Computed values

We ran r²SCAN on PdAl7 (space group Cmcm) and found that its heat of formation is -0.17 eV per atom. When AlLa2Pt3Si4 (space group P-4m2) is calculated with r²SCAN, the heat of formation is -1.10 eV per atom. As measured, UAl3 (Pm-3m) has a formation enthalpy of -114.3 kJ/mol, or -0.2962 eV/atom. When UAl3 (space group Pm-3m) is calculated with r²SCAN, the heat of formation is -0.28 eV per atom. When Ba2Ga3In4Zn (space group P-4m2) is calculated with r²SCAN, the heat of formation is -0.47 eV per atom. We ran r2SCAN+rVV10 on Ba5N5W (space group C2/m) and found that its heat of formation is -1.03 eV per atom. When C4H6K2MoO11 (space group P2_1) is calculated with r2SCAN+U+rVV10, the heat of formation is -1.12 eV per atom. We ran r2SCAN+rVV10 on PtRhTe6 (space group R-3) and found that its heat of formation is -0.27 eV per atom. We ran r²SCAN on CuFe4Rh15 (space group P4/mmm) and found that its heat of formation is -0.07 eV per atom. We ran r2SCAN+rVV10 on C6H6F4N4O8 (space group P2_1/c) and found that its heat of formation is -0.70 eV per atom. We ran r2SCAN+U on Ca3Co(SeO3)4 (space group I41/a) and found that its heat of formation is -1.88 eV per atom. We ran r²SCAN on LaMg4Zn (space group P-62m) and found that its heat of formation is -0.18 eV per atom. We ran r²SCAN on AlPS4 (space group I-4) and found that its heat of formation is -0.68 eV per atom. When CoGeNb (space group Pnma) is calculated with r²SCAN, the heat of formation is -0.42 eV per atom. We ran r2SCAN+rVV10 on B3Br3H3N3 (space group Pnma) and found that its heat of formation is -0.83 eV per atom. When La2NiBi4 (space group P-4m2) is calculated with r2SCAN+rVV10, the heat of formation is -0.75 eV per atom. We ran r²SCAN on Co2RuSc4Sn (space group R-3m) and found that its heat of formation is -0.49 eV per atom. We ran r²SCAN on Ag4BaIn6 (space group P-6m2) and found that its heat of formation is -0.24 eV per atom. We ran r²SCAN on HfCo2Au (space group P4/mmm) and found that its heat of formation is -0.20 eV per atom. We ran r²SCAN on IrSnTcTi (space group F-43m) and found that its heat of formation is -0.59 eV per atom. When CuF6KLi (space group C2/m) is calculated with r²SCAN, the heat of formation is -2.14 eV per atom. When CaGe2MnO7 (space group C2) is calculated with r2SCAN+U, the heat of formation is -2.15 eV per atom. We ran r²SCAN on BaRh2 (space group P6_3/mmc) and found that its heat of formation is -0.13 eV per atom. We ran r²SCAN on Be15Hf2Ni2 (space group R-3m) and found that its heat of formation is -0.30 eV per atom. We ran r²SCAN on YZn9Zr2 (space group R-3m) and found that its heat of formation is -0.36 eV per atom. We ran r²SCAN on GaTiV6 (space group Amm2) and found that its heat of formation is -0.10 eV per atom. When Na3LiU2Se6 (space group C2/m) is calculated with r2SCAN+rVV10, the heat of formation is -1.52 eV per atom. When Fe2Ni5Pd5 (space group C2/m) is calculated with r²SCAN, the heat of formation is -0.07 eV per atom. We ran r2SCAN+rVV10 on K2TlInCl6 (space group R3) and found that its heat of formation is -1.75 eV per atom. We ran r²SCAN on CaGa3Ni2 (space group P6/mmm) and found that its heat of formation is -0.45 eV per atom. When Ga3NbSc4 (space group I4/mcm) is calculated with r²SCAN, the heat of formation is -0.59 eV per atom. When Co3Ni2 (space group P4/mmm) is calculated with r²SCAN, the heat of formation is 0.00 eV per atom. When Pd3Zr (space group P6_3/mmc) is calculated with r²SCAN, the heat of formation is -0.83 eV per atom.